r²SCAN gives MgIrZn2 (No. 225) a mass density of 10.00 g/cm³, a decomposition energy (negative if stable) of 60 meV/atom, a cohesive energy of 3.25 eV/atom and a N(E_F) of 0.36 per eV per atom.
GGA-PBEsol gives bismuth orthoarsenate (No. 88) a mass density of 7.64 g/cm³. In experiments on BiAsO4 (I41/a), the density is 7.64 g/cm³ (tetrarooseveltite, scheelite type, from X-ray cell).